Simulation summary

NbPdAl (space group P6_3/mmc, no. 194) by rSCAN → electronic DOS in a window of about ±0.2 eV centered on the Fermi energy 0.662 states/eV per atom
BaAuZnIn (space group R3m, no. 160) by HSE12s → electronic DOS in a window of about ±0.2 eV centered on the Fermi energy 0.693 states/eV per atom, mean magnitude of the group velocity on the Fermi surface 4.197 10⁵ m/s
BaPtZn2Si (space group I4mm, no. 107), on the lattice of BaPtZn2Ge by BLYP → electronic DOS in a window of about ±0.2 eV centered on the Fermi energy 0.436 states/eV per atom
ScTiPt2 (space group P4/mmm) by GGA-PBEsol → electronic DOS in a window of about ±0.2 eV centered on the Fermi energy 1.027 states/eV per atom, mean magnitude of the group velocity on the Fermi surface 3.601 10⁵ m/s, direction-averaged Drude plasma frequency 5.215 eV, basal-plane Drude plasma energy ħω_p 6.023 eV, Drude plasma frequency for light polarized along c 3.006 eV, direction-averaged ρλ 8.193 10⁻¹⁶ Ω m²